Computed values

(100)-oriented Ga3As2Sb surface [I-4m2], 10.3 Å thick by DFT-PBEsol => average distance from each atom to its closest neighbor 2.488 Å, slab thickness between the outermost nuclei 9.031 Å, shortest interatomic distance 2.433 Å
PbSiGe2 [Pmn2_1], neutral Pb-on-Si antisite defect (PbSi), 32-atom cell, chemical potentials of the pure elements by DFT-PBE => E_f 0.53 eV
Pb, (0001) film, about 15 Å thick, with Sb for the outermost Pb by DFT-r2SCAN => N(E) within ~0.2 eV of EF 0.604 states/eV per atom
Bi2Te2Se [R3m], neutral Te-on-Se antisite, 35-atom cell by HSE06@PBE => computed widest band gap in the vicinity of the Fermi level 0.752 eV, computed highest occupied to lowest unoccupied eigenvalue gap 0.752 eV [measured: undoped Bi2Te2Se (R-3m): band gap = 0.3 eV]
GaAlIn4As6 [Cm] by SevenNet-l3i5 (machine-learned potential) => formation energy per atom -0.30 eV atom⁻¹
GeBiAsSe4, sheet by r2SCAN+rVV10 (remark: doubtful) => CBM depth below vacuum 4.84 eV
ordered Si0.5Sn0.5 [P1] by DFT-PBE => N(E) within ~0.4 eV of EF 0.090 states/eV per atom
RuTiO3 [R3c] by revPBE => average volume per atom 10.6 A^3/atom
LiInTe2 [P3m1], (11-20) surface, 4.6 Å film by DFT-PBE => CBM depth below vacuum 3.72 eV
Hf2ZrSe6 [C2/m], sheet, 1 layer by DFT (LDA) => computed direct gap Eg,dir 0.448 eV
ordered NaMnAs0.5Sb0.5 [P4mm], Ge-for-Sb substitution (GeSb), 1 out of 4 by DFT-PBEsol (remark: not the ground state) => lattice parameter along the a axis 3.910 Å, lattice constant c 7.489 Å, avg. dopant–NN distance (4 neighbors) 2.405 Å, ΔV/V (per-atom volumes) -1.073 %
Ga4Al2AsP5 [P1] by PBEsol+D3 (remark: doubtful) => electron effective mass m* 0.33 m₀